- Ta(NtBu)(NEt2)3 adsorbed on bare Mo(110), coverage 0.65 per nm², intact: r2SCAN+rVV10 substrate deformation energy E$_{def}$,sub 0.68 eV, adsorbate deformation energy 6.35 eV, adsorbate-slab interaction energy, excluding deformation energies -10.53 eV, ΔE$_{c}$,nl on adsorption (nonlocal dispersion term) -2.00 eV
- the reaction MoF4* → MoF3* + F* on Si-terminated Mo5Si3(110): rev-vdW-DF2 (remark: the saddle is mainly another motion than the bond's breaking; further bonds break past the saddle) Mo–F distance in the transition state, breaking bond 2.32 Å, rigid-slab imaginary frequency at the first-order saddle point, given as a positive number 16 cm⁻¹, total net Bader charge of the adsorbed species in the TS geometry -1.26 e, ΔZPE‡ (forward) -0.01 eV
- NaCl-type MgO with 2 Be substituted for Mg per 16 formula units, one quasi-random cell, (001) film at -1% biaxial strain, space group P1: r2SCAN+rVV10 (remark: not checked against measurements) average bond length d$_{av}$ of Be 1.632 Å, minimum Be bond distance d$_{min}$ 1.597 Å, ECN of Be 3, max. Be displacement from ideal site 0.75 Å, average bond length d$_{av}$ of Mg 2.074 Å, minimum Mg bond distance d$_{min}$ 1.978 Å
- an isolated pair of neutral Br and Cs atoms, lowest electronic state found: scalar-relativistic r2SCAN excitation energy from the lowest to the next electron configuration found at 1.1 Å 0.54 eV, excitation energy from the lowest to the next electron configuration found at 1.2 Å 0.02 eV, excitation energy from the lowest to the next electron configuration found at 1.3 Å 0.62 eV, excitation energy from the lowest to the next electron configuration found at 1.4 Å 0.22 eV, excitation energy from the lowest to the next electron configuration found at 1.5 Å 0.35 eV, excitation energy from the lowest to the next electron configuration found at 1.6 Å 0.41 eV
- amorphous In-Ga-Zn-O (In:Ga:Zn = 5:1:6), Zn atom (bonded to 4 O; 3.58 Å from the defect) at an O vacancy (charge +2; the missing O was bonded to 1 In, 1 Ga and 2 Zn; nearest metals Zn at 2.0 Å, Ga at 2.1 Å, In at 2.3 Å, Zn at 2.8 Å and Zn at 3.0 Å): r2SCAN (remark: not checked against measurements; a learned potential made the glass; without the cell's charged background, about 0.2 eV higher per unit of positive charge; with the core hole its sign may differ) initial-state Zn 1s core-level binding energy shift relative to the Zn average in the defect-free film -0.03 eV, Zn 1s binding energy shift in the initial-state approximation, relative to the same atom without the defect 0.28 eV
- non-crystalline In-Zn oxide of metal composition In:Zn = 1:1, O atom (bonded to 3 In and 1 Zn; 3.77 Å from the defect) at interstitial H (charge -1; as a hydroxyl; nearest metals In at 2.6 Å, Zn at 2.6 Å, In at 2.6 Å, Zn at 2.7 Å and In at 2.9 Å): LAK on r2SCAN geometries (remark: such values missed their lab check; a learned potential made the glass; it may ionize in a larger cell; metals trap two of the electrons, and in HSE06 such forms are almost never as stable as charge +1) C_Q (e²qQ/h) of ¹⁷O -2.07 MHz
- TiN(111) covered by 2/3 ML O + 1/3 ML OH, both on the N sites that continue the bulk lattice, surface Ti atom (bonded to 3 O, and to 3 F and Mo of the adsorbate; 1.0 Å above the adsorbate-free surface's top heavy atom) beside intact adsorbed MoF6, coverage 1.08 per nm²: r2SCAN+rVV10 (remark: an idealized termination; may be in another magnetic state; a bond of the surface opens) minimum bond distance r$_{min}$(Ti–O) 1.89 Å, Ti-O bond length (max) 2.15 Å, shortest Ti(surface)–F(adsorbate) bond length 2.01 Å, d$_{max}$(Ti–F_ads) 2.04 Å, d(Ti–Mo_ads) 2.53 Å
- polar orthorhombic (Pca21) HfO$_{2}$ with In on 6.25% of the cation sites and Ta on 6.25% of the cation sites, stress-free, one quasi-random Hf28In2Ta2O64 cell, uniform polarization reversal through the tetragonal structure: HSE06 on r2SCAN+rVV10 geometries (remark: not checked against measurements) barrier height for polarization switching 75.5 meV per formula unit
- a C dangling bond (backed by three Si) near the interface of Al2O3 on 4H-SiC(0001), 1.0 Å into the 4H-SiC from interface 2, the C face, (000-1), of 4H-SiC against Al2O3, total charge +1, reaction: among the atoms of C-H + H in a bond of the channel, a step that breaks C-Si, C-H and Si-H and forms C-H, C-Si and O-Al: HISS (remark: one path at one site in one model; a more direct path may be much lower; the same calculation in HSE06 missed its lab check) energy of the transition state relative to the neutral dangling bond alone, H2 in the gas and a hole at the valence edge of 4H-SiC -1.23 eV
- substitutional Ni at the Ti site 1.8 Å below the Si-terminated C54-TiSi$_{2}$(111) surface, axes a < b < c: RPBE on rescaled rev-vdW-DF2 geometries (remark: the same calculation in rev-vdW-DF2 missed its lab check on pure metals; the clean surface is partly reconstructed) energy change on replacing one Ti with Ni (solid Ti and ferromagnetic solid Ni reservoirs) 1.57 eV, impurity segregation energy, E(this site) − E(same site type 4.7 Å deep) -0.34 eV
- clean (001) facet of m-HfO$_{2}$, etch step *HfF2 + HF(g) → *HfF2-F + H (on 1 O) (HF splitting its H-F bond; once the site has reacted with 2 HF), 1.06 nm² cell: r2SCAN+rVV10 (remark: not checked against measurements; the surface is metastable, as it has a lower form) adsorption energy before reaction (negative if bound) -0.64 eV
- hcp Ru (11$\bar{2}$4)[1$\bar{1}$00] symmetrical tilt grain boundary containing C, interstitial, 3.1 solute atoms per nm²: LAK + Landauer transport (remark: the same calculation in r2SCAN missed its lab check on pure metals' clean boundaries; may not be converged) solute-induced increase in specific grain boundary resistance -0.132 fΩ m², specific resistance 0.617 fΩ m², mean electron reflectivity 52.2 %, specific Landauer conductance (per unit area) 0.8453 ×10¹⁵ S/m²
- Mo ad-cluster of 4 atoms on a freestanding MoS$_{2}$ sheet one layer thick, lacking one in 16 of its top S atoms, lowest form found, unreacted with the surface: HSE06+D3(BJ)//r2SCAN+rVV10 (remark: the same calculation in r2SCAN+rVV10 missed its lab check; each separated part has a vacancy of its own; rests on an intact structure that is metastable against reacting with the surface) energy gain per atom on clustering of isolated adatoms (positive if clustering is favourable) -0.48 eV, energy to split into supported clusters of 2 and 2 atoms -0.72 eV
- dipolar dissociation (DD) channel e⁻ + La(SH)$_{2}$ → [SH]⁻ + [La(SH)]⁺ + e⁻ (gas phase): ωB97M-V//ωB97X-D3(BJ) (remark: not checked against measurements) thermodynamic energy threshold E$_{thr}$ at 0 K 7.06 eV
- gaseous NiHI⁺, doublet, rearranged, cation of: hydridoiodonickel: ωB97X-D3(BJ) ZPVE 0.186 eV
- B-Ta2O5 (C2/c), P on O's site, on the 8f site with 2 Ta neighbours at a mean 1.92 Å: HSE06 minimum P–Ta interatomic distance in charge state -1 2.23 Å, P off-site displacement, q = -1 0.84 Å
- Co(CH$_{2}$CHCH$_{2}$) adsorbed on the Si-terminated CoSi$_{2}$(111) surface precovered with 16.1 Si atoms/nm², 1.12 nm² cell: r2SCAN+rVV10//rev-vdW-DF2 (remark: the same calculation in rev-vdW-DF2 missed its lab check on clean surfaces) formation energy with Co(s), CH$_{4}$(g) and H$_{2}$(g) as reference states 2.52 eV, ΔΔE_ads vs. clean surface (positive = weaker binding) 0.49 eV
- otherwise clean (11$\bar{2}$0)-oriented GaN surface, reaction H2(g) + C2H5* → H* + C2H6(g) (exchange with a surface group; the molecule's H atom bonds to the surface group's C atom, and the rest of the molecule stays on the surface) at a surface Ga atom, a neighbouring N bears H, 1.14 nm² cell: ωB97M-V//r2SCAN+rVV10 (remark: not checked against measurements) ΔE‡ (from the adsorbed state) 1.87 eV, transition-state energy relative to the separated reactants 1.70 eV, backward barrier from the adsorbed products 2.16 eV, maximum uphill energy along the full pathway through desorption, from any state to any later one 1.87 eV
- hafnium zirconate (HfZrO$_{4}$) (P$\bar{1}$), W on the Hf site, an ordered alloy: G0W0 from r2SCAN + r2SCAN relaxation energies (remark: spin-orbit coupling matters here, and is left out; less sure for a partly filled d or f shell; the host's gap may be too narrow; not converged with the cell's size; not checked against measurements) E(2+/1+) - E$_{VBM}$ 2.90 eV
- clean anatase TiO$_{2}$(101), etch step CH3F(g) → CH3 (on 1 O) + F (on 1 Ti) (CH3F breaking its C-F bond), 1.16 nm² cell: r2SCAN+rVV10 F-C separation at the saddle point (bond broken in the reaction) 1.94 Å, lower bound on the imaginary frequency of the transition state 613 cm⁻¹
- elementary step CCCCC(ads) → CCCC(ads) + C(ads) on tetragonal WSi$_{2}$(112) with Si termination: RPBE//rev-vdW-DF2 (remark: not checked against measurements; the surface itself rearranges) reaction energy at infinite separation of the adsorbed species 0.81 eV
- 4H-SiC (P63mc), B on C's site, 4H polytype, quasi-cubic (k) C site, neutral, 1 unpaired electron, 1e20 defects/cm³: HSE06 (partly with r2SCAN force constants) + T-matrix and Boltzmann transport (remark: the same calculation in r2SCAN missed its lab check; leaves out scattering by the defect's spin or reorientation; rough, as its electronic state depends on the k-points; the force constants are rough) mean inverse phonon lifetime at 2 THz from the defect mass difference alone 0.00013 ns⁻¹, mean inverse phonon lifetime at 3 THz from the defect mass difference alone 0.00065 ns⁻¹, mean inverse phonon lifetime at 4 THz from the defect mass difference alone 0.0021 ns⁻¹, mean inverse phonon lifetime at 6 THz from the defect mass difference alone 0.012 ns⁻¹, mean inverse phonon lifetime at 8 THz from the defect mass difference alone 0.048 ns⁻¹, mean inverse phonon lifetime at 12 THz from the defect mass difference alone 0.083 ns⁻¹
- carbon (C) (Fd$\bar{3}$m), (111) intrinsic stacking fault: r2SCAN planar fault energy 296 mJ/m², unrelaxed fault energy 349 mJ/m²
- Ge$_{4}$SSe$_{3}$ (P$\bar{1}$), C at an interstitial site, an ordered alloy: r2SCAN+rVV10 Bader charge of the C atom in charge state +2 -0.93 e, Bader charge of the C atom in charge state +1 -0.96 e, Bader charge of the C atom in charge state 0 -1.04 e, Bader charge of the C atom in charge state -1 -1.09 e, Bader charge of the C atom in charge state -2 -1.14 e
- non-crystalline In-Zn oxide of metal composition In:Zn = 2:1, O atom (bonded to 3 In and 1 Zn; to 2 In and 1 Zn without the defect; 2.87 Å from the defect) at an O vacancy (charge +2; the missing O was bonded to 3 In and 1 Zn; nearest metals Zn at 1.9 Å, In at 2.1 Å, In at 2.4 Å, In at 2.9 Å and In at 3.3 Å): r2SCAN (remark: not checked against measurements; a learned potential made the glass; includes a lasting rearrangement of the glass; without the cell's charged background, about 0.2 eV higher per unit of positive charge; with the core hole its sign may differ) initial-state O 1s core-level binding energy shift relative to the O average in the defect-free film 0.37 eV, O 1s binding energy shift in the initial-state approximation, relative to the same atom without the defect 0.30 eV
- amorphous In-Ga-Zn-O (In:Ga:Zn = 1:3:2), Ga atom (bonded to 4 O at 1.84 to 1.87 Å), defect-free, quenched sample 1: r2SCAN with semicore states (remark: such values missed their lab check; a learned potential made the glass; the sign means little, as η is near 1) ⁷¹Ga quadrupole coupling constant (C_Q) -19.4 MHz
- [Ce(C$_{2}$H$_{5}$NO$_{2}$)(OH)(H$_{2}$O)$_{5}$]³⁺(aq), distorted dodecahedral, singlet, ligand bound by 2 carboxyl O, protonated at amine N; ligand, in any protonation state: glycinate: ωB97M-V/SMD//B3LYP-D4 with no outer waters IAO net charge q(Ce) 1.49 e, intrinsic atomic orbital charge on the glycinate ligand 0.53 e, mean q$_{IAO}$ per H₂O ligand 0.22 e, IAO fragment charge of the hydroxido ligand -0.14 e, q$_{IAO}$(most positive H) 0.440 e
- CO adsorbed on Rh(111): rev-vdW-DF2 (remark: this method missed its lab check on binding energies) adsorption free energy in the harmonic approximation at 200 °C and 10 Pa -0.92 eV, adsorption free energy in the harmonic approximation at 300 °C and 10 Pa -0.69 eV, adsorption free energy in the harmonic approximation at 400 °C and 10 Pa -0.45 eV
- Ca and Si co-doped wurtzite GaN (8.33% and 8.33% of cation sites, respectively), (0001) film at +2% biaxial strain, one quasi-random Ga40Ca4Si4N48 cell: PBEsol (remark: not checked against measurements) c-axis longitudinal speed of sound under open-circuit conditions 7.45 km/s
- amorphous InGaZnO$_{4}$ with a low mass density of 5.53 g cm⁻³, O atom (neighbours Ga at 1.86 Å (which has 4 O), In at 2.10 Å (5 O), In at 2.10 Å (4 O); 2.46 Å from the defect) at interstitial H (charge 0; as H on metal; nearest metals Zn at 1.8 Å, In at 2.2 Å, In at 3.0 Å, Zn at 3.1 Å and Zn at 3.3 Å): HSE06 on r2SCAN geometries (remark: a learned potential made the glass; the structure isn't a minimum in HSE06; this form is never the stable one in HSE06) s-orbital spin population in the atom's PAW sphere 0.002 electrons, p-orbital spin population in the atom's PAW sphere 0.038 electrons
- pristine W(110), reaction [Cl]* + Hf(NMe2)4 → NMe2* + [Cl]Hf(NMe2)3 (Hf(NMe2)4 = tetrakis(dimethylamido)hafnium) at a full inhibitor layer of trichloro(propyl)silane (bound by Si(nPr)Cl3 → SiC3H7* + 3 Cl*; 1.3 per nm²), 1.48 nm² cell: optB88-vdW//r2SCAN+rVV10 (remark: not checked against measurements) ΔE, separated reactants → separated products -0.72 eV
- Cd$_{2}$Hg (I4/mmm): RPBE + Boltzmann transport with electron-phonon scattering (remark: the same calculation in r2SCAN missed its lab check; the phonons aren't converged) electron-phonon resistivity at 295 K along [100] 26.0 μΩ cm, ρ$_{ph}$ along the c axis at 295 K 17.5 μΩ cm, 295 K lattice-scattering resistivity ρ$_{ph}$ (harmonic mean over the three principal axes) 22.4 μΩ cm, carrier mean free path of the electrons at 295 K, as the ρλ product over the electron-phonon resistivity 5.08 nm